First-principles data

Ba3BiBr3 (space group Pm-3m)
functional: HSE06
calculated least direct gap: 1.48 eV

BaH2BO3(OH) (space group #4)
functional: r2SCAN+rVV10
calculated least direct gap: 6.00 eV

CsU2O6 (space group #74)
functional: r2SCAN+U
calculated least direct gap: 1.46 eV

NaAgBi2Te4 (space group P2/m)
functional: HSE06
calculated least direct gap: 1.37 eV

LiLaMo2O8 (space group #82)
functional: r2SCAN
calculated least direct gap: 3.94 eV

lithium tetrathioantimonate (space group #31)
functional: HSE06
calculated least direct gap: 3.42 eV

BeAlON (space group #29)
functional: HSE06
calculated least direct gap: 6.37 eV

AgIn2AsSe2 (space group #119)
functional: HSE06
calculated least direct gap: 0.54 eV

Cs2MgBr4 (space group #11)
functional: HSEsol
calculated least direct gap: 5.19 eV
density: 3.62 g/cm³
energy above competing phases: 28 meV/atom

TlPrHgTe3 (space group #160)
functional: HSE06
remark: 4f levels left out
calculated least direct gap: 1.17 eV

caesium chromate (space group #12)
functional: r2SCAN
calculated least direct gap: 3.50 eV

SrCaNCl (space group #166)
functional: HSE06
calculated least direct gap: 3.01 eV

LiBi2FeS5 (space group #12)
functional: r2SCAN
calculated least direct gap: 0.42 eV

NaSi2BO6 (space group #5)
functional: HSE06
calculated least direct gap: 7.57 eV

Si2O3(SO4) (space group #120)
functional: HSE06
calculated least direct gap: 7.35 eV
density: 2.05 g/cm³
energy above competing phases: 13 meV/atom

C2NS4 (space group #1), no spin
functional: r2SCAN+D4
calculated least direct gap: 1.40 eV